DFT results

crystal & space group & system & theory & remark & result \\
\hline
α-PbO$_2$ phase of TiO$_2$ with 2 silicon in place of titanium per 8 formula units & - & one quasi-random cell, stress-free, space group Pc & r²SCAN+rVV10 & not checked against measurements; the α-PbO2-type cell's phonons weren't tested & shortest lattice constant 4.447 Å; middle lattice constant 4.784 Å; longest lattice constant 5.349 Å; volume per formula unit 28.45 Å³; largest displacement from an ideal site 0.19 Å \\
NiAl & Pm-3m & free-standing 0.72 nm thick (100) film, 5 atomic layers, both faces Al-terminated, with 6.1 H atoms/nm² adsorbed in an ordered layer on the top face, 300 K, current along [011] & r2SCAN meta-GGA & not checked against measurements; for the clean film: a slightly lower magnetic state may exist & ratio to the clean film's ballistic conductance (along the same crystal direction) 0.661 \\
Al in place of Ga at the 180° domain wall on (10-10) in wurtzite GaN & - & the zigzag inversion boundary IDB*, charge 0, one defect per 99 Å² of wall & r²SCAN on r²SCAN+rVV10 geometries & not checked against measurements & binding energy to the wall (positive if they attract) 0.058 eV; size of its energy difference between the two domains 0.000 eV \\
monoclinic hafnium(IV) oxide & No. 14 & interstitial nitrogen, charge 0, spin 1/2, about C1 symmetry, nucleus: Hf with 7 O at 2.09 to 2.29 Å and 1 N at 2.19 Å, 2.19 Å from the atom with the most spin & DD-PBE0 on HSE06 geometries & the isotropic part lacks core polarization & isotropic ¹⁷⁷Hf hyperfine coupling a -10.7 MHz; axial ¹⁷⁷Hf hyperfine coupling b (A∥ = a + 2b) 0.73 MHz \\
isolated neutral Zn–Pt atom pair & - & lowest electronic state found, classical scattering by the repulsive part of the potential, Pt striking Zn at rest, by laboratory energy & scalar-relativistic r²SCAN & not checked against measurements & nuclear stopping cross section (at 398 eV) 676 eV Å²; nuclear stopping cross section (at 1195 eV) 1310 eV Å²; nuclear stopping cross section (at 3984 eV) 2490 eV Å²; nuclear stopping cross section (at 11952 eV) 4210 eV Å² \\
tetragonal PbTiO$_3$(001) film (space group P4mm) between two short-circuited RuO$_2$-terminated SrRuO$_3$(001) electrodes & - & 17 cation planes thick, ending in PbO, at -1% biaxial strain, cubic perovskite SrRuO3 strained to fit the film, abrupt single-domain model & r²SCAN+rVV10 & not checked against measurements; sensitive to spin; carriers spilled into the film in r2SCAN+rVV10, so barriers and fields reflect a pinned band edge, not the interface & out-of-plane electric field in the film (negative if it opposes the polarization) -4.6 MV/cm \\
clean (110) surface of molybdenum & - & reaction C5H13O2Si* → C3H7* + C2H6O2Si* at a full inhibitor layer of trimethoxy(propyl)silane (bound by Si(nPr)(OMe)3 → SiC5H13O2* + CH2O* + ½ H2; 2.0 per nm²), 1.54 nm² cell & rev-vdW-DF2//r²SCAN+rVV10 & r2SCAN+rVV10 missed its lab check on layers' densities and losses; a higher saddle may lie on the way & activation barrier 0.86 eV \\
HI(ads) on TiSi(210) (Si-term., b < c < a) & - & - & RPBE//rev-vdW-DF2 & the same calculation in rev-vdW-DF2 missed its lab check & adsorption energy (negative if bound) -0.19 eV \\
beta-carborundum & - & substitutional gallium impurity at the silicon site, charge -1, no free-carrier scattering & r²SCAN + T-matrix and Boltzmann transport & this method missed its lab check on dopants that give free carriers; the defect's scattering is probably a little low; may not be converged in the phonon mesh & threshold defect concentration (lowering the lattice thermal conductivity at 300 K by 10%) 4.2e+18 cm⁻³; threshold defect concentration (lowering the lattice thermal conductivity at 300 K by 50%) 1e+20 cm⁻³ \\
2×1-reconstructed Si(100) with both atoms of each dimer terminated by one H apiece & - & reaction Si-H* + Ru(dmpd)2 → Si-Ru(dmpd)* + Hdmpd (with further changes of bonds; Ru(dmpd)2 = bis(2,4-dimethylpentadienyl)ruthenium), 1.18 nm² cell, gas at 10 Pa & transition-state theory on rev-vdW-DF2//r²SCAN+rVV10 & this method missed its lab check on sticking probabilities; a lower path may exist; crowded by its periodic images; the saddle may be that of another motion; with estimated vibrations & Arrhenius activation energy of the reaction from the adsorbed state (250 °C) 1.30 eV; log10 of the rate constant of the reaction from the adsorbed state in s⁻¹ (250 °C) -2.6; log10 of the reverse rate constant in s⁻¹ (250 °C) 1.4; log10 of the reaction probability per collision (250 °C) -15.5 \\
Si(001) with an overlayer of Si$_4$O$_5$N$_2$ & - & Si atom (bonded to 2 O at 1.63 to 1.64 Å and 2 N at 1.71 to 1.75 Å; 3.9 Å from the defect's centre; 1.9 Å into the amorphous Si4O5N2 from the interface) at interstitial H (charge -1; 1.9 Å into the Si from the interface) in a stack & HSE06 ΔSCF & atoms' shifts narrowly missed their lab check; one small model of the interface; the frozen core made Si's shifts 12% too large in test molecules; includes this model's interface dipole & core-level Si 2p binding-energy shift (relative to the mean line inside the Si without the defect) 2.56 eV \\
gas-phase reaction RuHI2 → RuI + HI & - & - & transition-state theory on CCSD(T)//PBE0-D3(BJ) & not checked against measurements; the saddle lies below the separated products; spin-orbit coupling is treated only roughly; the program warned about an electronic state & log10 of the high-pressure rate constant in s⁻¹ (200 °C) -8.1; log10 of the high-pressure rate constant in s⁻¹ (300 °C) -3.8; log10 of the high-pressure rate constant in s⁻¹ (400 °C) -0.8 \\
the gas-phase reaction CoCp2 + Si(OH)4 → Co(OSi(OH)3)Cp + CpH & - & second reactant: a molecular model of a silanol, in a model with no Si-H; surface modeled: silica & transition-state theory with Eckart tunneling on PBE0-D3(BJ)//ωB97X-D3(BJ) & not checked against measurements; needs a change of spin, so may be far slower & log10 of the rate constant in cm³ molecule⁻¹ s⁻¹ (100 °C, quartet path, high-pressure limit) -19.9; log10 of the rate constant in cm³ molecule⁻¹ s⁻¹ (200 °C, quartet path, high-pressure limit) -18.7; log10 of the rate constant in cm³ molecule⁻¹ s⁻¹ (300 °C, quartet path, high-pressure limit) -17.8; log10 of the rate constant in cm³ molecule⁻¹ s⁻¹ (400 °C, quartet path, high-pressure limit) -17.3 \\
amorphous InGaZnO_x (In/Ga/Zn molar ratio 1/2/1) & - & O atom (bonded to 1 In, 1 Ga and 1 Zn at 1.81 to 2.12 Å), defect-free, quenched sample 1 & HSE06 on r²SCAN geometries & such values missed their lab check; a learned potential made the glass & quadrupole coupling C_Q of ¹⁷O 5.27 MHz \\
gaseous HfCl3(acac) & - & name: (acetylacetonato)trichlorohafnium & B2GP-PLYP-D3(BJ)//ωB97X-D3(BJ) & not checked against measurements & vertical ionization energy 9.79 eV; adiabatic ionization energy 9.24 eV; vertical electron affinity 1.08 eV; adiabatic electron affinity 1.63 eV; anion vertical detachment energy 2.08 eV \\
fluorinated α-Al2O3(0001), with 15.3 F per nm² & - & ligand transfer F* + AlCl(CH3)2 → Cl* + AlF(CH3)2, which hands Cl to a top Al atom (originally bonded to 3 O and 3 F), 1.37 nm² cell & transition-state theory on RPBE//r²SCAN+rVV10 & r2SCAN+rVV10 missed its lab check on barriers; a surface atom is also pulled from its site; the products lie above the transition state & log10 of the rate of crossing the barrier in s⁻¹ (from the gas at 1 Torr, per free site, 150 °C) -20.1; log10 of the rate of crossing the barrier in s⁻¹ (from the gas at 1 Torr, per free site, 250 °C) -16.1; log10 of the rate of crossing the barrier in s⁻¹ (from the gas at 1 Torr, per free site, 350 °C) -13.4 \\
isolated neutral Sr–Pb atom pair & - & lowest electronic state found, spin-unrestricted & scalar-relativistic r²SCAN & - & expectation value of S² (0.35 Å apart) 2.01; expectation value of S² (0.4 Å apart) 6.01; expectation value of S² (0.45 Å apart) 12.01; expectation value of S² (0.5 Å apart) 6.99; expectation value of S² (0.6 Å apart) 6.01; expectation value of S² (0.7 Å apart) 0.00 \\
Si(nPr)Cl3 adsorbed on bare TiN(100) & - & coverage 0.86 per nm², intact & r²SCAN+rVV10 & at best metastable, as a reacted form is lower in r2SCAN+rVV10; a bond of the surface opens & shortest bond from adsorbate Cl to surface Ti 2.50 Å; shortest bond from adsorbate Si to surface N 1.73 Å; largest change in Si-Cl bond length on adsorption 0.347 Å; largest change in Si-C bond length on adsorption 0.042 Å \\
reaction Ni(Me-amd)* + O* → Ni(CH3NC(CH3)NCH2)* + OH* on Ni(111) & - & Me-amd: N,N'-dimethylacetamidinate & harmonic transition-state theory on r²SCAN+rVV10//rev-vdW-DF2 & the same calculation in rev-vdW-DF2 missed its lab check on barriers & log10 of the forward rate constant in s⁻¹ (200 °C, per site at unit coverages) 1.8; log10 of the forward rate constant in s⁻¹ (300 °C, per site at unit coverages) 3.7; log10 of the forward rate constant in s⁻¹ (400 °C, per site at unit coverages) 5.1; log10 of the backward rate constant in s⁻¹ (300 °C, per site at unit coverages) 1.9 \\
pristine cobalt (0001) substrate & - & O atom (bonded to O, and to Co of the surface) of intact adsorbed O2, coverage 1.19 per nm² & RPBE ΔSCF on r²SCAN+rVV10 geometries & at best metastable, as a reacted form is lower & core-level O 1s binding energy (from the Fermi level, calibrated to one measured line) 530.03 eV \\
process HF + SiF$_3$(N(SiH$_3$)$_2$) → SiF$_4$ + SiH$_3$(NHSiH$_3$) in the aqueous phase & - & undissociated molecules at 1 mol/L in pure water, no explicit solvent & r²SCAN-D4/SMD//B3LYP-D4 & checked against only a few measurements; the continuum hydrates HF too weakly & Gibbs energy of reaction at 25 °C -57.0 kJ/mol \\
Cl-transfer step from adsorbed SiH$_2$Cl$_2$ to the W(110) surface, SiH$_2$Cl$_2$* → SiH$_2$Cl* + Cl* & - & - & RPBE//rev-vdW-DF2 & it probably has a faster way to split & activation barrier from the adsorbed reactant 0.04 eV; energy of the transition state relative to the gas-phase reactant -1.79 eV \\
initially bare amorphous InGaZnO4, after replacing 6.0 O per nm² by 2 Cl each & - & 1.16 nm² cell & rev-vdW-DF2//r²SCAN+rVV10 & a rebuilt layer, which a real surface needn't reach; one patch of a glass that a learned potential made & shift of the vacuum level from the unmodified surface (against the potential deep in the slab) 0.89 eV \\
gaseous MoCp(NO) & - & name: (cyclopentadienyl)(nitrosyl)molybdenum & ωB97X-D3(BJ) & a ground state's spin is unsure & Hirshfeld charge on the Mo atom 0.45 e; Hirshfeld charge on the cyclopentadienyl ligand -0.08 e; Hirshfeld charge on the nitrosyl ligand -0.37 e; Hirshfeld spin population on the Mo atom 2.11; Hirshfeld spin population on the cyclopentadienyl ligand 0.23; Hirshfeld spin population on the nitrosyl ligand -0.34 \\